Simulation summary

gaseous Li(MeCp), name: (methylcyclopentadienyl)lithium / B2GP-PLYP-D3(BJ)//ωB97X-D3(BJ) (remark: not checked against measurements) / vertical ionization energy: 7.70 eV / adiabatic ionization energy: 7.28 eV
gaseous tris(tert-butoxo)bismuth (Bi(OtBu)3), Bi atom (bonded to 3 O), isolated molecule / RPBE ΔSCF on r²SCAN+rVV10 geometries (remark: its lab check passed, but lacked some of these elements; its calibration, in a metal, may not carry over) / core-level Bi 4f7/2 binding energy (from the vacuum level, calibrated to one measured line): 164.40 eV
underdense amorphous InGaZnO4 of density 5.53 g/cm³, Ga atom (bonded to 5 O at 1.83 to 2.19 Å), no defects, quench #2 / r²SCAN (remark: such values missed their lab check; a learned potential made the glass) / quadrupole coupling C_Q of ⁷¹Ga: 25.5 MHz / field-gradient asymmetry η: 0.74
reaction 1/2 [RhCl(PF3)2]2(g) + 1/6 B2H6(g) → Rh(s) + 1/3 BCl3(g) + 2 PF3(g) + 1/2 H2(g) / rev-vdW-DF2 (remark: this method missed its lab check, putting depositions too far uphill) / electronic reaction energy: 0.59 eV / reaction free energy with each gas at 1 bar (200 °C): -1.20 eV / reaction free energy with each gas at 1 bar (300 °C): -1.52 eV / reaction free energy with each gas at 1 bar (400 °C): -1.85 eV
splitting of the Si–O linkage of Si(NH2)(OH)2-OSiH3 (a molecular model of silicon oxynitride) by a molecule of HF in aqueous media, 1 M etchant, 3 more waters treated explicitly, associative channel / ωB97M-V/SMD//B3LYP-D4 (remark: this method missed its lab check; the change with temperature is unreliable; probably overstates the barrier, as another protonated group would leave first) / Gibbs energy barrier at 80 °C (largest rise from the reactants or any minimum reached first): 78.4 kJ/mol / log10 of the Eyring rate per bond in s⁻¹ (80 °C, 1 mol/L of etchant): 1.3
freestanding ZrO2 membrane with (001) faces and 6 cation layers, derived from the tetragonal P42/nmc polymorph, top and bottom surfaces each with 3 H2O added per 26 Å², Miller indices of the 3.6 × 3.6 × 5.2 Å cell / r²SCAN+rVV10 (remark: not checked against measurements; the film left that phase as it relaxed, and what it became depends on the search; some molecules are loosely bound and turn easily; sensitive to the arrangement of H) / change from the bulk in the spacing between cation layers 1 and 2 (counted from the face with the higher vacuum level): 3.3 % / change from the bulk in the spacing between cation layers 2 and 3 (counted from the face with the higher vacuum level): 3.1 % / change from the bulk in the spacing between cation layers 3 and 4 (counted from the face with the higher vacuum level): 2.4 % / change from the bulk in the spacing between cation layers 4 and 5 (counted from the face with the higher vacuum level): 1.4 % / change from the bulk in the spacing between cation layers 5 and 6 (counted from the face with the higher vacuum level): 2.0 %
H_i defect in amorphous In-Ga-Zn oxide, cation ratio In:Ga:Zn = 1:1:2, total charge -1, hydroxyl O with neighbours Ga (1.85 Å) and Zn (1.97 Å), 1.65 Å between H and the next O / r²SCAN (remark: a learned potential made the glass; this method's wavenumbers just missed their lab check) / harmonic O-H stretch wavenumber: 3091 cm-1 / O-H bond length: 0.996 Å / Bader charge of H: 0.62 e
nitrogen-on-oxygen substitutional defect in amorphous indium-gallium-zinc oxide (In:Ga:Zn molar ratio of 4:2:3), O site, originally CN = 4 with r(Ga–O) = 1.89, 1.92 Å and r(In–O) = 2.29, 2.30 Å / HSE06 (relaxed in HSE06) (remark: a learned potential made the glass; not checked against measurements, and a related check on crystals missed; one site in one model) / transition level below conduction band (+1/0): 0.54 eV / transition level below conduction band (0/-1): 0.94 eV / transition level above valence band (+1/-1): 1.56 eV / transition level above valence band (+1/0): 1.75 eV / transition level above valence band (0/-1): 1.36 eV
gas-phase reaction RhCp(CO)2 + H2 → RhH(CO)2 + CpH / PBE0-D3(BJ) / magnitude of the transition state's imaginary frequency: 1138 cm-1 / H-H distance in the transition state (breaking bond): 1.107 Å / Rh-C distance in the transition state (breaking bond): 2.859 Å / C-H distance in the transition state (forming bond): 1.425 Å / Rh-H distance in the transition state (forming bond): 1.668 Å
Si (Fd-3m, cubic), boron at a substitutional silicon site at the extrinsic stacking fault on the (111) plane, 0 charge state, its own carrier present, heavy-doping regime / r²SCAN (VASP) / relaxation volume (far from the fault): -18.6 Å³
adsorbed RuO2 on Ru(0001) with preadsorbed C at 3.9 atoms/nm², A = 1.02 nm² / rev-vdW-DF2 (remark: the search may have missed a lower arrangement of the layer) / net Bader charge on the adsorbate: -0.37 e / work function change on adsorption: 0.30 eV / highest harmonic wavenumber of the adsorbate: 921 cm-1
gas-phase dissociative electron attachment e⁻ + ZrCp2Me → ZrCpMe⁻ + Cp / PBE0-D3(BJ)//ωB97X-D3(BJ) (remark: not checked against measurements; a ground state's spin is unsure) / thermochemical threshold energy at 0 K: 4.05 eV